| Formula | Space group | Case | Functional | Remark | ⁶⁹Ga principal hyperfine coupling constant (smallest in magnitude) [MHz] | ⁶⁹Ga principal hyperfine coupling constant (second largest in magnitude) [MHz] | Largest-magnitude principal value of the ⁶⁹Ga hyperfine tensor [MHz] |
|---|---|---|---|---|---|---|---|
| wurtzite GaN | P6_3mc | boron–zinc defect pair (B(Ga)–Zn(Ga)), charge 0, spin 1/2, about C1 symmetry, nucleus: Ga with 4 N at 1.92 to 1.94 Å, 1.94 Å from the atom with the most spin | HSE | the isotropic part lacks core polarization | -88.6 | -96.4 | -100 |
| beta-Ga2O3 | C2/m | C on O's site next to C on O's site, charge +1, spin 1/2, on the O site with 3 Ga at a mean 1.91 Å and the O site with 3 Ga at a mean 1.91 Å, about Ci symmetry, nucleus: Ga with 5 O at 1.94 to 2.11 Å and 1 C at 2.13 Å, 2.13 Å from the atom with the most spin, mean of 2 alike | HSE | the isotropic part lacks core polarization | 570 | 570 | 646 |
| cubic GaP | - | nitrogen–vacancy defect pair (N(P)–Vac(Ga)), charge -2, spin 1/2, about C1 symmetry, nucleus: Ga with 4 P at 2.34 to 2.38 Å, 2.34 Å from the atom with the most spin | HSE | the isotropic part lacks core polarization | -38.9 | -42.5 | -44.7 |